DFT results

| Compound | Symmetry | Functional | Lightness (L*) | Redness (a*) | CIELAB b* (+ yellow, − blue) | Chroma in the CIE L*a*b* colour space |
|---|---|---|---|---|---|---|
| Nb₁₄RhSn | Cmmm | DFT-r2SCAN | 82 | 1 | 6 | 6 |